Formula & Symmetry & Case & Theory & Remark & Result \\
\hline
trigonal Al$_3$BN$_2$P$_2$ & #156 & (11$\bar{2}$0) surface, thickness t = 4.9 Å & r2SCAN+D3(BJ)-ATM & - & E$_{vac}$ − E$_{CBM}$ 3.7 eV \\
beta-GaS & P63/mmc & Ta substituting for Ga, 1 in 16 & PBEsol+SOC & doubtful & total spin moment per cell 0.126 μB; max. atomic spin moment m$_s$ 0.075 μB; largest magnitude of the atomic orbital moment μ$_L$ 0.015 μB \\
W7Mo5 & Cmmm & neutral Mo-on-W antisite (site 2 of 3), 24-atom cell & r2SCAN+SOC & - & mean density of states in a window of roughly ±0.4 eV centred on E$_F$ 0.505 states/eV per atom \\
hexagonal CoCuRu$_2$ & #187 & (11$\bar{2}$0) surface, thickness t = 6.5 Å & DFT-r2SCAN & - & net magnetic moment μ 0.8 Bohr magnetons per atom \\
monoclinic Al$_8$CaFe$_4$ & #12 & neutral B in an interstitial position, 26 atoms/cell & DFT-HSE06 & - & mean density of states in a window of roughly ±0.4 eV centred on E$_F$ 0.290 states/eV per atom; spin polarization near E$_F$ -23.22 %; total spin moment per cell 17.37 μB; max. atomic spin moment m$_s$ 2.545 μB \\
hexagonal AsCaCu & #187 & (11$\bar{2}$0) surface, thickness t = 6.1 Å & DFT-PBEsol & - & computed VBM–CBM gap 0.0 eV \\
tetragonal Ag$_2$ScZn & #99 & (110) surface, thickness t = 9.4 Å & DFT-HSE06 & - & E$_{vac}$ − E$_F$ 3.9 eV \\
tetragonal As$_3$GeIr$_4$La$_2$ & #115 & neutral Ge on the As site (5-fold site), 30-atom supercell, elemental reference states & DFT-HSE06 & doubtful: it includes the strain energy of another functional's geometry & energy of formation 0.0 eV \\